Computed values

* wurtzite ZnO (space group P63mc), S on O's site next to a vacancy of Zn, charge +1, spin 1/2, about C1 symmetry, nucleus: S with 1 O at 1.63 Å and 2 Zn at 2.42 to 2.69 Å, part of the defect and with the most spin: DFT-HSE06 (remark: the isotropic part lacks core polarization) ³³S HFC tensor principal component (smallest in magnitude) 47.6 MHz, principal component of A(³³S) with the second-largest magnitude 51.6 MHz, largest-magnitude principal value of the ³³S hyperfine tensor 203 MHz